rhombohedral RaSrPo2 (R-3m, rhombohedral) | r2SCAN+rVV10 | electron DOS mass mde: 0.93 m₀ | conduction band effective density of states Nc at room temperature: 2.3e+19 cm^-3 | spacing of the two lowest CBs: 1.88 eV | effective mass (holes): 0.65 m₀ | valence-band density-of-states effective mass: 0.78 m₀ | valence band effective density of states Nv at room temperature: 1.7e+19 cm^-3